Simulation summary

crystal	space group	system	method	remark	total energy with respect to the Pmmm-ordered phase [meV/atom]
Cs2Pb2Cl3Br3	P4mm	-	PBEsol	-	4.426
Mg3CdF8	Amm2	-	PBE	doubtful: it includes the strain energy of another functional's geometry	-11.84
Fe-Co-Cu compound Fe2CoCu	P4/mmm	-	BLYP	doubtful: it includes the strain energy of another functional's geometry	-13.58
ZrGe2SiO8	Amm2	-	HSE06	doubtful: it includes the strain energy of another functional's geometry	-21.42
TiAl	Pmm2	-	LDA	doubtful: it includes the strain energy of another functional's geometry	-41.42
ordered Sc0.75Ga0.25N	C2/c	-	PBEsol	-	2.931
Co-Ni-Rh-Al compound CoNi2RhAl4	P4/mmm	-	LDA	doubtful: it includes the strain energy of another functional's geometry	4.228
scandium indium aluminum nitride Sc2In3AlN6	Fmmm	Fmmm order with 67% unlike pairs	PBE0	doubtful: it includes the strain energy of another functional's geometry	-2.712
Mn-Co-Ni-Al compound MnCo2NiAl4	Cmmm	Cmmm order with 71% unlike pairs	WC	doubtful: it includes the strain energy of another functional's geometry	10.21
CsGeI2Br	C2	-	SCAN	doubtful: it includes the strain energy of another functional's geometry	7.992
CsCdI2Br	Pmm2	-	LDA	-	12.18
magnesium cobalt nickel carbide Mg2Co3Ni3C2	P4mm	-	TPSS	doubtful: it includes the strain energy of another functional's geometry	5.133